Calculated properties

| compound | space group | system | theory | remark | result | experiment |
|---|---|---|---|---|---|---|
| monoclinic Rh2FeGa | P2_1 | - | r²SCAN | - | shear modulus 63 GPa; Young's modulus 171 GPa | - |
| fluor-topaz (Al2SiO4F2) | - | - | HSE | - | formation energy -3.3 eV/atom | formation enthalpy = -3084.5 kJ/mol, or -3.5521 eV/atom (topaz, 298.15 K) |
| minrecordite (CaZn(CO3)2) | - | (11-26)-oriented surface | r²SCAN | perhaps lowered by a distortion | surface energy 0.7 J/m2 | - |
| RbKTa2Te2O12 | C2221 | - | HSE | - | net magnetic moment 0.0 μB/atom | - |
| rhombohedral ZrTc4Ge2 | R-3m | - | r²SCAN | the magnetic order is undecided | largest atomic moment 0.75 μB; magnetisation 0.14 T; size of the spin polarisation at Fermi level 27 %; lead of parallel spins over the best other order 3 meV per magnetic atom | - |
| orthorhombic LaRuSi2 | Cmcm | compare: structure | DFT-LDA | - | volume in LDA 18.31 Å³ per atom; formation energy in LDA -0.847 eV per atom | - |
| monoclinic Ni4Pt5 (11-3) surface | C2/m | - | r²SCAN | on (11−3), O next to Ni, H to Pt | barrier to splitting adsorbed H2O in r2SCAN 0.86 eV; barrier to splitting gaseous H2O in r2SCAN 0.20 eV; transition-state energy for splitting H2O in r2SCAN 0.2 eV | - |
| cubic Zn4B6O13 | I-43m | ion: Cu, by: interstitial, directions: 1 | r2SCAN (on a learned potential's structures, which DFT didn't relax again where its forces were small, with any size correction from that potential's own relaxations) | - | migration barrier for interstitial Cu along the easiest path 1.70 eV | - |
| trigonal MgV2O6 (magnesium metavanadate) | P-3 | - | HSE | - | calculated band gap 4.1 eV | - |
| monoclinic Se3S | C2 | - | r2SCAN+rVV10 | - | shear modulus 10 GPa; Young's modulus 26 GPa | - |
| orthorhombic ScNiAl (100) surface | Pnma | nonmagnetic calculation | r²SCAN | - | surface energy 1.8 J/m2 | - |
| TiZnAl2 | P4/mmm | - | revTPSS | - | density 4.66 g/cm³; states at Fermi level 0.32 per eV per atom | - |
| RbSiH2F3 | R3m | - | r2SCAN+rVV10 | - | density 2.42 g/cm³; energy above competing phases 43 meV/atom; cohesive energy 4.04 eV/atom | - |
| hexagonal MgO (magnesium oxide) | P6_3/mmc | (20-21)-oriented surface | r²SCAN | may be polar | surface energy 1.9 J/m2 | MgO (Fm-3m): surface energy = 1.2 J/m² (experimental) |
| cubic LuCo | Pm-3m | elements: metals | r²SCAN | - | energy of the cheapest swap of two unlike atoms 3.57 eV | - |
| orthorhombic Ca3PbS4 | Cmmm | - | r2SCAN+rVV10 | - | net magnetic moment 0.0 μB/atom | - |